| Formula | Symmetry | System | Theory | Remark | Result |
|---|---|---|---|---|---|
| Heusler TiNi₂In | - | - | r2SCAN | without LO-TO splitting | top zone-centre optical mode 226 cm^-1 |
| IrIn₂ intermetallic | C2/m, no. 12 | - | PBEsol | - | formation energy from the elements -0.11 eV/atom |
| zirconium monogermanide (ZrGe) | Cmcm, no. 63 | +3% biaxial strain in the (001) plane, other dimensions held | SCAN | - | D(E) averaged from about 0.2 eV below to about 0.2 eV above EF 0.362 states/eV per atom; mean carrier speed at the Fermi energy 4.404 10⁵ m/s; energy relative to the unstrained structure 29.67 meV per atom; ⟨σ∥⟩ (tension positive) 7.963 GPa |
| Sn₃Ge₂S₁₀ | P3̄m1, no. 164 | -2.4% biaxial strain in the (0001) plane | vdW-DF3-opt1 | - | calculated Eg^dir 0.862 eV |